According to PBEsol, hexagonal RbGdS2 (space group P6_3/mmc) has a largest local spin magnetic moment μ_spin of 6.776 Bohr magnetons.
At the r²SCAN level, rhombohedral Y2CoMoO6 (space group R-3) (remark: not the ground state) shows a largest local spin magnetic moment μ_spin of 2.117 Bohr magnetons.
According to HSE12, tetragonal Pr2Zr2O5S2 (space group I4/mmm) has a largest local spin magnetic moment μ_spin of 1.905 Bohr magnetons.
At the HSE06 level, tetragonal Rb2MnH4 (space group I4/mmm) (in the Rb2MgH4 lattice) shows a largest local spin magnetic moment μ_spin of 3.997 Bohr magnetons.